formula, system, theory, remark, result
As on Si's site near the interface of SiO2 on Si(001) (model 3), "within a-SiO2, 1.6 Å beyond interface 2, first shell of 4 O", HSE06 hybrid DFT, one site in one model; not converged with the cell's size; this method missed its lab check, effective correlation energy U_eff at charge state 0 0.41 eV
N dangling bond (backed by two Si) near the interface of Si3N4 on GaN(1-100), 3.4 Å into the a-Si3N4 from interface 2, r2SCAN meta-GGA, one site in one model; the same calculation in HSE06 missed its lab check, effective correlation energy U_eff at charge state 0 0.48 eV
oxygen vacancy near the a-SiO2/β-Ga2O3(-201) interface, "β-Ga2O3 side of interface 2, 3.0 Å deep, site bound to 4 Ga atoms", r2SCAN meta-GGA, one site in one model; the same calculation in HSE06 missed its lab check, effective correlation energy U_eff at charge state 0 1.56 eV
interstitial O in amorphous InGaZnO4 (cooled at 270 K/ps), "at a site where it rests at charge 0 as a peroxide ion, with O bonded to In at 2.15 Å, In at 2.21 Å, Zn at 2.36 Å, and O bonded to Zn at 1.99 Å, Zn at 2.12 Å", r2SCAN meta-GGA, "a learned potential made the glass; not checked against measurements, and a related check on crystals missed; a single hole may be bound too weakly; one site in one model; a lower form of another sort isn't counted", correlation energy U -0.44 eV
Ge monovacancy in the vicinity of the Si0.5Ge0.5(001)/SiO2 interface with Si0.5Ge0.5 epitaxially strained to Si, "at a depth of 6.2 Å in the Si0.5Ge0.5 from interface 2, with 2 Ge + 2 Si as nearest neighbors", r2SCAN meta-GGA, one site in one model; a nearby site is lower; a lower state of another sort isn't counted; not converged with the cell's size; the same calculation in HSE06 missed its lab check, effective correlation energy U_eff at charge state -2 0.69 eV; effective correlation energy U_eff at charge state -3 0.10 eV
H interstitial close to the Si(001)/Al2O3 interface, "0.0 Å into the amorphous Al2O3 from interface 2, the lower (001) face of Si against Al2O3, bonded to 1 Si at charge +1, bonded to 1 Si at charge -1", r2SCAN meta-GGA, one site in one model; its rebonding leaves an atom further out short of a bond; the same calculation in HSE06 missed its lab check, effective correlation energy U_eff at charge state 0 -1.47 eV
Ge on Hf's site near the interface of monoclinic HfO2(001) on amorphous SiO2, "site 0.5 Å inside monoclinic HfO2, counted from interface 2, coordinated to 7 O", HISS, one site in one model; the same calculation in HSE06 missed its lab check, effective correlation energy U_eff at charge state -1 -0.89 eV
interstitial chlorine near the interface between amorphous HfO2 and the underlying amorphous InGaZn4O7, "3.2 Å into the amorphous InGaZn4O7 from interface 2, bonded to 3 Hf + 1 In + 1 Zn at charge +3, bonded to 2 Zn at charge -1", TASK, one site in one model; includes a wider rearrangement of the stack; involves a charge at which the stack's own anions bond to each other; not converged with the cell's size; its depth differs with its charge; the same calculation in HSE06 missed its lab check, effective correlation energy U_eff at charge state +2 0.31 eV; effective correlation energy U_eff at charge state +1 0.80 eV
V_S near the a-HfO2/1L-MoS2 interface, "depth 1.5 Å in the MoS2 monolayer from interface 1, 3 Mo neighbours", HISS, one site in one model; a nearby site is lower; a lower state of another sort isn't counted; a broken-symmetry spin state; the same calculation in HSE06 missed its lab check, effective correlation energy U_eff at charge state 0 0.97 eV; effective correlation energy U_eff at charge state -1 0.73 eV
V_O near an interface of HfO2/SiO2/Si(001), "interface 3, second contact of SiO2 with HfO2, 0.8 Å into a-SiO2, Hf/Si coordination 2/1", HSE06 hybrid DFT, one site in one model; the defect moves or rebonds away from this site; not converged with the cell's size; this method missed its lab check, effective correlation energy U_eff at charge state +1 -1.29 eV
an In vacancy near the interface of pseudomorphic In0.5Ga0.5As on InP(001), "2.2 Å into the In0.5Ga0.5As from interface 1, at a site bonded to 4 As", HSE06 hybrid DFT, one site in one model; a nearby site is lower; a lower state of another sort isn't counted; a broken-symmetry spin state; this method missed its lab check, effective correlation energy U_eff at charge state -2 0.20 eV
interstitial hydrogen near the interface between amorphous La2O3 and the underlying amorphous SiO2, "1.8 Å deep in the amorphous La2O3 measured from interface #2, number of bonds: 1 to O for charge +1 e, 3 to La for charge -1 e", HSE06 hybrid DFT, "one site in one model; includes a wider rearrangement of the stack; the H stays a proton, with its electrons on the stack's own atoms; not converged with the cell's size; this method missed its lab check", effective correlation energy U_eff at charge state 0 -2.27 eV
near-interface Ga vacancy in a pseudomorphic Al0.25Ga0.75N/GaN(0001) heterostructure, "3.5 Å from interface 2 into the Al0.25Ga0.75N facing the N-polar (000-1) face of GaN, bonded to 4 N", HSE06 hybrid DFT, one site in one model; the defect moves or rebonds away from this site; includes a wider rearrangement of the stack; this method missed its lab check, effective correlation energy U_eff at charge state +3 0.95 eV
interstitial hydrogen near the interfaces of SiO2 with the two polar faces of Al0.25Ga0.75N, "3.6 Å inside a-SiO2, from interface 1, the metal face (0001) of Al0.25Ga0.75N against SiO2, bonded to 1 O in the +1 charge state and to 1 Si in the -1 state", r2SCAN meta-GGA, one site in one model; the defect moves or rebonds away from this site; not converged with the cell's size; its depth differs with its charge; the same calculation in HSE06 missed its lab check, effective correlation energy U_eff at charge state 0 -2.88 eV
interstitial O near the interface of amorphous HfO2 on amorphous Al2O3, "0.9 Å into the amorphous Al2O3 from interface 2, bonded to 2 O at charge +2, bonded to 2 Al + 2 Hf at charge -2", HISS, one site in one model; the defect moves or rebonds away from this site; not converged with the cell's size; its depth differs with its charge; the same calculation in HSE06 missed its lab check, effective correlation energy U_eff at charge state +1 -0.85 eV
interstitial hydrogen near the interface between amorphous Al2O3 and the underlying amorphous Si3N4, "z = 1.1 Å into a-Si3N4 (z = 0 at interface 2), nearest bonded atoms 1 O at q = +1, 1 Al and 1 Si at q = -1", HISS, one site in one model; its depth differs with its charge; the same calculation in HSE06 missed its lab check, effective correlation energy U_eff at charge state 0 -1.64 eV
near-interface Ga vacancy in a pseudomorphic Al0.5Ga0.5N/GaN(0001) heterostructure, "3.5 Å from interface 2 into the Al0.5Ga0.5N facing the N-polar (000-1) face of GaN, bonded to 4 N", HSE06 hybrid DFT, one site in one model; the defect moves or rebonds away from this site; a broken-symmetry spin state; this method missed its lab check, effective correlation energy U_eff at charge state +2 -0.65 eV; effective correlation energy U_eff at charge state +1 0.32 eV
oxygen interstitial defect in amorphous In-Ga-Zn oxide of metal composition In:Ga:Zn = 1:3:2, "at a site where it rests at charge 0 as a peroxide ion, with O bonded to Ga at 1.94 Å, Ga at 2.12 Å, and O bonded to Zn at 2.02 Å, Ga at 2.16 Å, Zn at 2.19 Å", HSE06 hybrid DFT, "a learned potential made the glass; not checked against measurements, and a related check on crystals missed; a single hole may be bound too weakly; one site in one model; a lower form of another sort isn't counted", correlation energy U -0.53 eV
N_O point defect close to the interface of amorphous Al2O3 on amorphous InGaZn4O7, "layer: amorphous InGaZn4O7, distance from interface 1: 1.0 Å, bonded atoms: 1 Al + 2 Ga + 1 Zn", TASK, one site in one model; includes a wider rearrangement of the stack; the same calculation in HSE06 missed its lab check, effective correlation energy U_eff at charge state +2 0.37 eV; effective correlation energy U_eff at charge state +1 -1.16 eV; effective correlation energy U_eff at charge state 0 0.73 eV
Sn on Si's site near the interface of SiO2 on Si0.75Ge0.25(001) strained to Si, "within a-SiO2, 1.1 Å beyond interface 1, first shell of 4 O", r2SCAN meta-GGA, one site in one model; the same calculation in HSE06 missed its lab check, effective correlation energy U_eff at charge state -1 -1.16 eV
interstitial oxygen near the interface between amorphous HfO2 and the underlying amorphous In3GaZn2O8, "located 1.0 Å from interface 1 within a-HfO2, at q = +2 bonded to 2 Hf + 1 O + 1 Zn, at q = -2 bonded to 1 Hf + 1 In + 1 Zn", TASK, one site in one model; includes a wider rearrangement of the stack; the defect moves or rebonds away from this site; not converged with the cell's size; the same calculation in HSE06 missed its lab check, effective correlation energy U_eff at charge state +1 1.13 eV
arsenic vacancy near the interface between HfO2 and Ga-terminated GaAs(001), "depth 4.7 Å into GaAs from interface 1 (top cation-terminated GaAs(001)/HfO2 interface), bonded to 4 Ga", r2SCAN meta-GGA, one site in one model; not converged with the cell's size; the same calculation in HSE06 missed its lab check, effective correlation energy U_eff at charge state 0 0.00 eV
V_O near the nitrided SiO2/polar-face 4H-SiC interface, "in amorphous SiO2, 2.0 Å from interface 1 (nitrided SiO2 on Si-face 4H-SiC(0001)), site bonded to 2 Si", HISS, one site in one model; the carrier is trapped on other atoms nearby; its rebonding leaves an atom further out short of a bond; the same calculation in HSE06 missed its lab check, effective correlation energy U_eff at charge state +1 1.05 eV
V_O near the orthorhombic Hf0.5Zr0.5O2(100)/amorphous Al2O3 interface, "o-Hf0.5Zr0.5O2, 4.6 Å from interface 2, 1×Hf + 2×Zr coordination", HSE06 hybrid DFT, one site in one model; this method missed its lab check, effective correlation energy U_eff at charge state +1 0.50 eV; effective correlation energy U_eff at charge state 0 1.12 eV; effective correlation energy U_eff at charge state -1 -0.15 eV